Within r2SCAN+rVV10, Pd(111)/S-terminated Ti₂SC(0001) (211 MAX structure) is found to have an interfacial distance of 2.03 angstrom.
Within r2SCAN+rVV10, In(101)/Hf-terminated SrHfO₃(101) (orthorhombic perovskite structure) is found to have an interfacial distance of 2.41 angstrom.
Ag(001)/Nb₂O₅(100) (B-type pentoxide structure) was studied in r2SCAN+rVV10, where its interfacial distance equals 2.16 angstrom.
Within r2SCAN+rVV10, Pd(111)/IrSi(011) (MnP structure) is found to have an interfacial distance of 1.71 angstrom.
AgMg(110)/ZrO₂(111) (baddeleyite structure) was studied in r2SCAN+rVV10, where its interfacial distance equals 1.59 angstrom.
RuAl(110) on PdSi(011) (MnP structure) was studied in r2SCAN+rVV10, where its interfacial distance equals 1.84 angstrom.
Within r2SCAN+rVV10, TiN(001)/ScN(001) (rock salt structure) is found to have an interfacial distance of 2.44 angstrom.
Within r2SCAN+rVV10, Ag(001)/Zr-terminated SrZrO₃(101) (orthorhombic perovskite structure) is found to have an interfacial distance of 2.30 angstrom.
Within r2SCAN+rVV10, Cu(001)/HfO₂(110) (polar orthorhombic hafnia structure) is found to have an interfacial distance of 2.07 angstrom.
Ag(111) on YSi(010) (CrB structure) was studied in r2SCAN+rVV10, where its interfacial distance equals 2.57 angstrom.
Within r2SCAN+rVV10, Cd(0001)/VC(110) (rock salt structure) is found to have an interfacial distance of 2.32 angstrom.
Fe(110)/Ti-terminated PbTiO₃(100) (tetragonal perovskite structure) was studied in r2SCAN+rVV10, where its interfacial distance equals 1.67 angstrom.
Ga(010)/BeO(11−20) (wurtzite structure) was studied in r2SCAN+rVV10, where its interfacial distance equals 2.72 angstrom.
Within r2SCAN+rVV10, Pt(001)/GeO₂(0001) (quartz structure) is found to have an interfacial distance of 2.93 angstrom.
Sb(0001)/In₂O₃(11−20) (corundum structure) was studied in r2SCAN+rVV10, where its interfacial distance equals 2.06 angstrom.
RuAl(110)/ZrO₂(−111) (baddeleyite structure) was studied in r2SCAN+rVV10, where its interfacial distance equals 1.35 angstrom.